First-principles data

PBE0-D3(BJ)//ωB97X-D3(BJ) gives gaseous TaHCl3 (name: trichlorohydridotantalum) (remark: not checked against measurements) a vertical ionization energy of 7.75 eV, an adiabatic ionization energy of 7.35 eV, a vertical electron affinity of 1.40 eV, an adiabatic electron affinity of 1.63 eV and an anion vertical detachment energy of 2.04 eV.

B2GP-PLYP-D3(BJ)//ωB97X-D3(BJ) gives gaseous CHF3 (name: trifluoromethane) a vertical ionization energy of 14.74 eV and an adiabatic ionization energy of 13.53 eV.

ωB97M-V//ωB97X-D3(BJ) gives gaseous MnMe (name: methylmanganese) (remark: a ground state's spin is unsure) a vertical ionization energy of 6.67 eV.

r²SCAN-D4//ωB97X-D3(BJ) gives gaseous Ru(C2H4)(CO) (name: carbonyl(ethylene)ruthenium) (remark: not checked against measurements; a ground state's spin is unsure) a vertical ionization energy of 7.03 eV, an adiabatic ionization energy of 7.00 eV, a vertical electron affinity of 0.76 eV and an adiabatic electron affinity of 1.22 eV.

PBE0-D3(BJ)//ωB97X-D3(BJ) gives gaseous SeH (name: selenium monohydride) (remark: not checked against measurements) a vertical ionization energy of 9.79 eV, an adiabatic ionization energy of 9.78 eV, a vertical electron affinity of 2.08 eV and an anion vertical detachment energy of 2.08 eV.

B2GP-PLYP-D3(BJ)//ωB97X-D3(BJ) gives gaseous GeH2(thf) (name: dihydrido(tetrahydrofuran)germanium) (remark: not checked against measurements) a vertical ionization energy of 7.82 eV, an adiabatic ionization energy of 6.95 eV, an adiabatic electron affinity (the anion is in loosely held pieces) of 0.51 eV and an anion vertical detachment energy (the anion is in loosely held pieces) of 1.28 eV.

PBE0-D3(BJ)//ωB97X-D3(BJ) predicts that gaseous [Cu(iPr-amd)]2 (name: (N,N'-diisopropylacetamidinato)copper dimer) (remark: not checked against measurements; the double hybrid and the other functionals disagree) has a vertical ionization energy of 6.13 eV and an adiabatic ionization energy of 6.05 eV.

B2GP-PLYP-D3(BJ)//ωB97X-D3(BJ) gives gaseous CuH(hfac) (name: (hexafluoroacetylacetonato)hydridocopper) (remark: not checked against measurements) a vertical ionization energy of 10.26 eV and an adiabatic ionization energy (the cation is rearranged) of 6.65 eV.

B2GP-PLYP-D3(BJ)//ωB97X-D3(BJ) predicts that gaseous TiCp(OH)3 (name: (cyclopentadienyl)trihydroxotitanium) (remark: not checked against measurements) has a vertical ionization energy of 9.14 eV, an adiabatic ionization energy of 8.31 eV, an adiabatic electron affinity of 0.43 eV and an anion vertical detachment energy of 0.98 eV.

ωB97M-V//ωB97X-D3(BJ) predicts that gaseous ZrCl4(NMe3) (name: tetrachloro(trimethylamine)zirconium) (remark: not checked against measurements) has a vertical ionization energy of 10.64 eV, an adiabatic ionization energy (the cation is in loosely held pieces) of 8.48 eV, a vertical electron affinity of 0.86 eV, an adiabatic electron affinity of 1.33 eV and an anion vertical detachment energy of 1.65 eV.

CCSD(T)//ωB97X-D3(BJ) predicts that gaseous GeH2(NHMe2) (name: (dimethylamine)dihydridogermanium) (remark: not checked against measurements) has a vertical ionization energy of 7.76 eV, an adiabatic ionization energy of 7.09 eV, an adiabatic electron affinity (the anion is in loosely held pieces) of 0.18 eV and an anion vertical detachment energy (the anion is in loosely held pieces) of 1.36 eV.

r²SCAN-D4//ωB97X-D3(BJ) gives gaseous Bi(NMe2) (name: (dimethylamido)bismuth) (remark: not checked against measurements; a ground state's spin is unsure) a vertical ionization energy of 6.87 eV, an adiabatic ionization energy of 6.83 eV, a vertical electron affinity of 0.85 eV and an adiabatic electron affinity of 1.02 eV.

B2GP-PLYP-D3(BJ)//ωB97X-D3(BJ) predicts that gaseous FeH(CO)3 (name: tricarbonylhydridoiron) (remark: not checked against measurements) has a vertical ionization energy of 8.56 eV, an adiabatic ionization energy of 8.37 eV and a vertical electron affinity of 1.26 eV.

r²SCAN-D4//ωB97X-D3(BJ) predicts that gaseous AlMe(NHMe) (name: methyl(methylamido)aluminium) (remark: not checked against measurements) has a vertical ionization energy of 7.28 eV, an adiabatic ionization energy of 6.45 eV, a vertical electron affinity of 0.47 eV, an adiabatic electron affinity of 0.82 eV and an anion vertical detachment energy of 1.05 eV.

B2GP-PLYP-D3(BJ)//ωB97X-D3(BJ) gives gaseous GaBr3(py) (name: tribromo(pyridine)gallium) (remark: not checked against measurements) a vertical ionization energy of 9.75 eV, an adiabatic ionization energy of 8.98 eV, a vertical electron affinity of 0.76 eV, an adiabatic electron affinity of 1.26 eV and an anion vertical detachment energy of 1.55 eV.

ωB97M-V//ωB97X-D3(BJ) gives gaseous CoF(CO) (name: carbonylfluorocobalt) (remark: not checked against measurements) a vertical ionization energy of 9.29 eV and an adiabatic ionization energy of 8.69 eV.

ωB97M-V//ωB97X-D3(BJ) predicts that gaseous PtS (name: platinum monosulfide) (remark: not checked against measurements) has a vertical ionization energy of 9.04 eV and an adiabatic ionization energy of 9.04 eV.

CCSD(T)//ωB97X-D3(BJ) predicts that gaseous PbF2 (name: lead difluoride) (remark: not checked against measurements) has a vertical ionization energy of 11.83 eV, an adiabatic ionization energy of 11.59 eV, a vertical electron affinity of 1.09 eV, an adiabatic electron affinity of 1.24 eV and an anion vertical detachment energy of 1.41 eV.

ωB97M-V//ωB97X-D3(BJ) predicts that gaseous Mo(C4H6)(CO)3 (name: (butadiene)tricarbonylmolybdenum) (remark: not checked against measurements) has a vertical ionization energy of 7.54 eV, an adiabatic ionization energy of 7.18 eV, a vertical electron affinity of 1.27 eV, an adiabatic electron affinity of 1.59 eV and an anion vertical detachment energy of 1.90 eV.

PBE0-D3(BJ)//ωB97X-D3(BJ) predicts that gaseous Rh(hfac)(cod) (name: (1,5-cyclooctadiene)(hexafluoroacetylacetonato)rhodium) (remark: not checked against measurements) has a vertical ionization energy of 7.65 eV, an adiabatic ionization energy of 7.46 eV, a vertical electron affinity of 1.06 eV, an adiabatic electron affinity of 1.50 eV and an anion vertical detachment energy of 1.84 eV.

ωB97M-V//ωB97X-D3(BJ) gives gaseous WO2Et2 (name: diethyldioxotungsten) (remark: not checked against measurements) a vertical ionization energy of 10.29 eV, an adiabatic ionization energy (the cation is rearranged) of 9.49 eV, a vertical electron affinity of 0.73 eV, an adiabatic electron affinity of 1.34 eV and an anion vertical detachment energy of 2.02 eV.

r²SCAN-D4//ωB97X-D3(BJ) predicts that gaseous OsH4 (name: osmium tetrahydride) (remark: not checked against measurements) has a vertical ionization energy of 9.11 eV, an adiabatic ionization energy of 8.56 eV, a vertical electron affinity of 0.61 eV, an adiabatic electron affinity of 1.07 eV and an anion vertical detachment energy of 1.62 eV.

B2GP-PLYP-D3(BJ)//ωB97X-D3(BJ) predicts that gaseous ZnMe(NHMe) (name: methyl(methylamido)zinc) (remark: not checked against measurements) has a vertical ionization energy of 8.04 eV and an adiabatic ionization energy of 7.84 eV.

B2GP-PLYP-D3(BJ)//ωB97X-D3(BJ) gives gaseous BH(OH) (name: hydrido(hydroxo)boron) (remark: not checked against measurements) a vertical ionization energy of 8.38 eV, an adiabatic ionization energy of 6.92 eV, an adiabatic electron affinity of -0.05 eV and an anion vertical detachment energy of 0.23 eV.

PBE0-D3(BJ)//ωB97X-D3(BJ) gives gaseous SiF(OSiH3) (name: fluoro(siloxo)silicon) (remark: not checked against measurements) a vertical ionization energy of 10.15 eV, an adiabatic ionization energy of 9.34 eV, an adiabatic electron affinity of 0.38 eV and an anion vertical detachment energy of 0.68 eV.

ωB97M-V//ωB97X-D3(BJ) gives gaseous TiBr2 (name: titanium dibromide) a vertical ionization energy of 8.42 eV.

B2GP-PLYP-D3(BJ)//ωB97X-D3(BJ) gives gaseous CClBrI (name: bromochloroiodomethyl radical) (remark: not checked against measurements) a vertical ionization energy of 7.88 eV, a vertical electron affinity of 0.98 eV, an adiabatic electron affinity of 2.21 eV and an anion vertical detachment energy of 3.10 eV.

CCSD(T)//ωB97X-D3(BJ) predicts that gaseous ZnCl(OEt) (name: chloro(ethoxo)zinc) (remark: not checked against measurements) has a vertical ionization energy of 10.05 eV, an adiabatic ionization energy of 9.70 eV, an adiabatic electron affinity of 0.73 eV and an anion vertical detachment energy of 2.14 eV.

r²SCAN-D4//ωB97X-D3(BJ) gives gaseous IrCp(C2H4) (name: (cyclopentadienyl)(ethylene)iridium) (remark: not checked against measurements) a vertical ionization energy of 6.98 eV, an adiabatic ionization energy of 6.79 eV, a vertical electron affinity of 0.67 eV, an adiabatic electron affinity of 0.93 eV and an anion vertical detachment energy of 1.10 eV.

r²SCAN-D4//ωB97X-D3(BJ) predicts that gaseous TeMeCl (name: chloro(methyl)tellurium) (remark: not checked against measurements) has a vertical ionization energy of 8.22 eV, an adiabatic ionization energy of 8.18 eV, a vertical electron affinity of 0.48 eV, an adiabatic electron affinity of 1.59 eV and an anion vertical detachment energy of 2.47 eV.

PBE0-D3(BJ)//ωB97X-D3(BJ) predicts that gaseous GaCl3(py) (name: trichloro(pyridine)gallium) (remark: not checked against measurements) has a vertical ionization energy of 10.10 eV, an adiabatic ionization energy of 9.53 eV, a vertical electron affinity of 0.92 eV, an adiabatic electron affinity of 1.42 eV and an anion vertical detachment energy of 1.75 eV.

B2GP-PLYP-D3(BJ)//ωB97X-D3(BJ) gives gaseous BiPh (name: phenylbismuth) (remark: not checked against measurements) a vertical ionization energy of 7.16 eV, an adiabatic ionization energy of 7.15 eV, a vertical electron affinity of 1.21 eV, an adiabatic electron affinity of 1.29 eV and an anion vertical detachment energy of 1.25 eV.